| compound | system | method | remark | result |
|---|---|---|---|---|
| hydroxylated monoclinic HfO2(-111), with 2.3 terminal OH and 2.3 bridging OH per nm² | reaction Ru(tmm)(CO)3 → RuC7H6O3* (in which the surface's O-H bond parts; Ru(tmm)(CO)3 = tricarbonyl(trimethylenemethane)ruthenium) at a full inhibitor layer of (dimethylamino)trimethylsilane (bound by SiMe3(NMe2) + H* → SiC3H9* + C2H7N; 3.1 per nm²), 1.31 nm² cell | optB88-vdW//r2SCAN+rVV10 | not checked against measurements; other bonds change too | reaction energy (from the separated reactants to the adsorbed products) 2.81 eV |
| a-SiO2 (4.1 Si-CH3/nm²) | reaction Mo(PhEt)2 → Mo(PhEt)* + PhEt (Mo(PhEt)2 = bis(ethylbenzene)molybdenum), 1.45 nm² periodic slab model | optB88-vdW//r2SCAN+rVV10 | not checked against measurements; may include the release of crowding strain; one patch of a glass that a learned potential made; the slab may have a lower form | reaction energy (from the separated reactants to the separated products) 2.02 eV |